Simulation summary

orthorhombic Co2NiPt3 [Cmmm, no. 65] was studied in r2SCAN+SOC, where its m_orb(Ni) for M ∥ a equals 0.035 Bohr magnetons.

Within r2SCAN+rVV10 with HSE06 band edges, a hexagonal MoP(10-10) contact to tetragonal Pb2ZrTiO6(100) [perovskite (110)] (remark: this method failed a lab check: a barrier's change between two metals on one substrate) is found to have an E_c − E_F at the interface of 0.32 eV.

Holes in SnSb2Te4 [R-3m] was studied in r2SCAN+SOC (remark: The undoped crystal's own electrons and holes change the coefficient by 10 μV/K or more up to 10¹⁸ per cm³ at 300 K, up to 10¹⁹ at 600 K and up to 10²⁰ at 900 K, and the second set's often at heavier doping and lower temperature too. Those values hang on the gap, and on giving electrons and holes the same relaxation time. r2SCAN usually makes a gap too narrow. HSE06 gives these bands a gap of 0.12 eV), where its thermopower S with 1e+18 carriers/cm³ at room temperature equals 193 uV/K, its thermopower S with 1e+19 carriers/cm³ at room temperature equals 227 uV/K, its thermopower S with 1e+20 carriers/cm³ at room temperature equals 128 uV/K and its thermopower S with 1e+21 carriers/cm³ at room temperature equals 34 uV/K.

Within r2SCAN meta-GGA, a random alloy of Ge0.75Ir0.25O2 [P4_2/mnm, no. 136] is found to have an enthalpy of mixing of 35.6 meV per atom, an enthalpic interaction parameter of 0.570 eV per shared site and a total spin moment per atom of 0.05 μB/atom.

Within r2SCAN+rVV10, trigonal U2H2IBr3 [P3m1, no. 156] is found to have a Bader volume averaged over U sites of 20.7 Å^3, a Bader volume averaged over H sites of 7.6 Å^3, a Bader volume averaged over I sites of 40.7 Å^3 and a Bader volume averaged over Br sites of 34.4 Å^3.

Within G₀W₀@r2SCAN, plus r2SCAN's shift by spin-orbit coupling, orthorhombic Bi6Cu3S10I [Pnma, no. 62] (using the r²SCAN-relaxed structure) is found to have a computed band-gap energy of 1.00 eV.

Within r2SCAN+rVV10 with HSE06 band edges, niobium replacing hafnium (Nb_Hf) in trigonal hafnium molybdate [P-31c, no. 163] (Wyckoff 4f, x = 1/3, y = 2/3, z = 0.03) is found to have a (+1/0) charge transition level below the CBM of 1.00 eV and a (0/-1) charge transition level below the CBM of 0.37 eV.

Within r2SCAN+rVV10, the 197Au Mössbauer spectrum of rhombohedral Cs8AuI3Br4 [R-3m, no. 166] is found to have a quadrupolar splitting for Au of 0.14 mm/s, a principal EFG component V_zz at the Au site of 1.33 ×10²¹ V/m² and a gold electric field gradient (EFG) asymmetry parameter of 0.00.

A vacant calcium site (Va_Ca) in antifluorite dicalcium germanide was studied in HSE06 hybrid DFT, where its (+3/+2) charge transition level above the VBM equals 0.13 eV, its (+3/+2) charge transition level below the CBM equals 0.90 eV and its (+2/0) charge transition level above the VBM equals 0.34 eV.

Within r2SCAN+rVV10 with HSE06 band edges, the Ti(11-20)/monolayer Bi2Te3 junction (remark: the sheet didn't stay whole; this method failed a lab check: a barrier's change between two contacts, against spectra) is found to have an E_c − E_F at the interface of -0.749 eV and an E_F − E_v at the interface of 1.187 eV.

Within r2SCAN+rVV10, hexagonal indium sulphide [P6_1, no. 169] is found to have a u_rms,∥c(In, 298 K) of 0.127 Å, a root mean square atomic displacement (In, ⊥ c, 298 K) of 0.122 Å, a u_rms,∥c(S, 298 K) of 0.122 Å and a root mean square atomic displacement (S, ⊥ c, 298 K) of 0.120 Å.

The 197Au Mössbauer spectrum of tetragonal Pd2AuSb [P4/mmm, no. 123] was studied in r2SCAN meta-GGA, where its quadrupolar splitting for Au equals 0.65 mm/s, its principal EFG component V_zz at the Au site equals 6.15 ×10²¹ V/m² and its gold electric field gradient (EFG) asymmetry parameter equals 0.00.

Within r2SCAN meta-GGA, SrCaIrO6 [P-31c] is found to have a principal EFG component V_zz at the Ir site of 6.52 ×10²¹ V/m², an iridium electric field gradient (EFG) asymmetry parameter of 0.00, an abs(C_Q) for Ir of 129 MHz and a highest ν_NQR(Ir) of 64.3 MHz.

Within r2SCAN meta-GGA, osarsite (OsAsS) [P2_1/c, no. 14] is found to have a principal EFG component V_zz at the Os site of -16.6 ×10²¹ V/m², an osmium electric field gradient (EFG) asymmetry parameter of 0.08, an abs(C_Q) for Os of 346 MHz and a highest ν_NQR(Os) of 173 MHz.

Within r2SCAN meta-GGA, orthorhombic SrAg2AsS4 [I222, no. 23] is found to have a first-neighbor distance r(As–S) of 2.33 Å, a first-neighbor distance r(Ag–S) of 2.48 Å and a first-neighbor distance r(Sr–S) of 3.17 Å.

Within r2SCAN meta-GGA, orthorhombic Y3MgZn [Cmcm, no. 63] is found to have an abs(C_Q) for Zn of 0.430 MHz and a highest ν_NQR(Zn) of 0.117 MHz.

monoclinic YSc2 [C2/m, no. 12] was studied in r2SCAN meta-GGA, where its AFM ordering temperature (T_N) equals 136 K, its MFA critical temperature T_c equals 187 K, its Weiss temperature equals 95 K and its energy span of the magnon dispersion equals 213 meV.

AgClF [C2/c] was studied in r2SCAN shifted to the HSE06 gap, where its real refractive index (589 nm) equals 2.28.

trigonal Hg2PaF6 [P-31m, no. 162] was studied in r2SCAN meta-GGA, where its principal EFG component V_zz at the Hg site equals 1.07 ×10²¹ V/m², its mercury electric field gradient (EFG) asymmetry parameter equals 0.00, its abs(C_Q) for Hg equals 10.1 MHz and its highest ν_NQR(Hg) equals 5.03 MHz.

Holes in rhombohedral platinum sesquisulfide [R-3m, no. 166] was studied in HSE06+SOC, where its thermopower S with 1e+21 carriers/cm³ at 600 K equals 7 uV/K.

Zr6IrPt [I4/mmm] was studied in r2SCAN meta-GGA, where its principal EFG component V_zz at the Ir site equals -20.0 ×10²¹ V/m², its iridium electric field gradient (EFG) asymmetry parameter equals 0.00, its abs(C_Q) for Ir equals 394 MHz, its highest ν_NQR(Ir) equals 197 MHz, its principal EFG component V_zz at the Pt site equals -18.2 ×10²¹ V/m² and its platinum electric field gradient (EFG) asymmetry parameter equals 0.00.

Within r2SCAN+rVV10, rhombohedral Ba2Ni2Ge [R-3m, no. 166] is found to have a principal EFG component V_zz at the Ba site of -6.72 ×10²¹ V/m², an abs(C_Q) for Ba of 38.3 MHz, a highest ν_NQR(Ba) of 19.2 MHz, a principal EFG component V_zz at the Ni site of 3.72 ×10²¹ V/m², an abs(C_Q) for Ni of 14.6 MHz and a highest ν_NQR(Ni) of 7.29 MHz.

Within r2SCAN meta-GGA, Tm3Ir [Pnma] is found to have a principal EFG component V_zz at the Ir site of 19.3 ×10²¹ V/m², an iridium electric field gradient (EFG) asymmetry parameter of 0.21, an abs(C_Q) for Ir of 380 MHz and a highest ν_NQR(Ir) of 192 MHz.

Within r2SCAN meta-GGA, a neutral vacant tin site (Va_Sn) in kesterite-type copper zinc tin sulphide (Sn-rich conditions) (remark: ends as Cu on Sn's site beside a vacancy of Cu) is found to have a ΔM_tot of 0.0 Bohr magnetons.

Within r2SCAN+SOC, hexagonal Sc2Fe3Ge [P6_3/mmc, no. 194] is found to have a MAE/V of 0.23 MJ/m³ and a magneto-crystalline anisotropy energy E_MCA of 0.042 meV per magnetic atom.

Within r2SCAN meta-GGA, the 197Au Mössbauer spectrum of rhombohedral Zr2Pd3Au3 [R32, no. 155] is found to have a quadrupolar splitting for Au of -2.23 mm/s, a principal EFG component V_zz at the Au site of -21.0 ×10²¹ V/m² and a gold electric field gradient (EFG) asymmetry parameter of 0.01.

Within r2SCAN meta-GGA, BiGa3(BO3)4 [R32] is found to have an effective mass of the hole polaron of 8.0 m0.

Within r2SCAN with hybrid band edges, the Ti0.9Zr0.1O2/GaSb heterojunction (remark: a learned potential made the glass; this method failed its lab check) is found to have a conduction band offset (barrier for electrons) of 0.649 eV.

Within r2SCAN+SOC, Sr4Mn2O7 [P21/c] is found to have a MAE/V of 0.13 MJ/m³ and a magneto-crystalline anisotropy energy E_MCA of 0.072 meV per magnetic atom.

W on Nb's site in KLi4NbO5 [P-1] was studied in r2SCAN with HSE06 band edges, where its E_ZPL (hole capture, initial charge 0) equals 4.17 eV, its Franck–Condon shift for hole capture at charge 0 equals 1.11 eV, its mean energy of the phonons coupled to hole capture by a centre of charge 0 equals 83 meV, its luminescence peak if a centre of charge 0 captures a hole radiatively equals 3.06 eV and its emission FWHM at room temperature for hole capture in charge state 0 equals 0.75 eV.

Within r2SCAN with HSE06 band edges, sulfur replacing nitrogen (S_N) in orthorhombic Hf3O3N2 [Cmcm, no. 63] is found to have a (+1/-1) charge transition level below the CBM of 1.28 eV, a (-1/-2) charge transition level below the CBM of 0.52 eV and a (-2/-3) charge transition level below the CBM of 0.24 eV.

The 193Ir Mössbauer spectrum of YIrIn4 [Pmma] was studied in r2SCAN meta-GGA, where its quadrupolar splitting for Ir equals -1.20 mm/s, its principal EFG component V_zz at the Ir site equals -7.76 ×10²¹ V/m² and its iridium electric field gradient (EFG) asymmetry parameter equals 0.03.